## defective anatase TiO<sub>2</sub> (16 f.u. cell, 4 Ti → Ta, 1 Ti vacancy), lowest-energy configuration found, relaxed to zero stress, space group P-4m2
HSE06 on r2SCAN+rVV10 geometries results
remark: not checked against measurements
theoretical energy band gap: 3.5 eV

## unimolecular gas-phase decomposition of GeO(OH)<sub>2</sub> to GeO(OH) + OH
CCSD(T)//ωB97X-D3(BJ) results
remark: not checked against measurements
bond dissociation energy (BDE) at 0 K: 4.03 eV

## F⁻ production by DEA to gas-phase NbF<sub>2</sub>Cl with NbFCl as the neutral fragment
B2GP-PLYP-D3(BJ)//ωB97X-D3(BJ) results
remark: not checked against measurements
thermodynamic threshold energy at 0 K: 2.51 eV

## bare TiN(100) versus amorphous SiO<sub>2</sub> with 4.1 OH per nm², initial uptake of TiCl4 after the inhibitor bis(dimethylamino)dimethylsilane (100 Pa; a layer with a one-molecule gap in each cell wherever it stays), 10 Pa precursor partial pressure
transition-state theory on r2SCAN+rVV10 (no better than guessing on published processes) results
remark: this method missed its lab check on sticking probabilities; first steps on ideal surfaces, not a film's selectivity; one patch of a glass that a learned potential made; the slab has a lower form; this approach missed its lab check on selectivity; uptake on SiO2 may be too high; uptake on TiN(100) may be too high
log10(rate on TiN(100) / rate on SiO<sub>2</sub>) at 150 °C: 3.4
log10(rate on TiN(100) / rate on SiO<sub>2</sub>) at 250 °C: 3.5
log10(rate on TiN(100) / rate on SiO<sub>2</sub>) at 350 °C: 3.5

## P/RuSi(110) with mixed Ru/Si termination (CsCl-type), 0.97 nm² of surface per periodic cell
rev-vdW-DF2 results
remark: lies above a mixture of thinner and denser layers in rev-vdW-DF2
eΦ at an adsorbate coverage of 12.3 per nm²: 4.73 eV
average net Bader charge on each adsorbate at 12.3 nm^-2: -0.23 e

## SiO<sub>2</sub>(101) (α-cristobalite, 4.9 single silanols/nm²), band of the C-C stretch of CH bonded to two C and Hf (the higher in wavenumber of 2 such; 2 modes per cell) at the reacting site after the step O-Hf(C5H5)(NMe2)2* → O-HfH(C5H5)(NMe2)* + MeN=CH2 (earlier: HfCp(NMe2)3 binds at O-H and loses NMe2 as HNMe2), cell covering 1.6 square nanometres
PBEsol results
remark: such values missed their lab check in r2SCAN+rVV10; the product may have lower forms
intensity-weighted mean harmonic frequency: 1377 cm⁻¹

## amorphous Ga-Zn oxide (Ga:Zn = 2:1), Ga atom (with a share of the trapped electrons; neighbours O at 1.87, 1.89 and 1.97 Å; nearest metal Ga at 2.38 Å; 3.97 Å from the defect) at interstitial H (charge -1; as a hydroxyl; nearest metals Ga at 2.4 Å, Ga at 2.4 Å, Ga at 2.5 Å, Ga at 2.5 Å and Ga at 2.6 Å)
r2SCAN results
remark: a learned potential made the glass; metals trap two of the electrons, and in HSE06 such forms are almost never as stable as charge +1
defect-induced increase in the s-electron population of the atom's sphere: 0.10

## gaseous POCl3, name: phosphoryl chloride
ωB97M-V//ωB97X-D3(BJ) results
proportion of Cl 3p character in the extra electron's orbital in the optimised anion structure: 52 %
proportion of P 3s character in the extra electron's orbital in the optimised anion structure: 24 %
proportion of P 3p character in the extra electron's orbital in the optimised anion structure: 13 %
proportion of O 2p character in the extra electron's orbital in the optimised anion structure: 6 %
RMS radius of the excess-electron orbital in the relaxed anion: 2.2 Å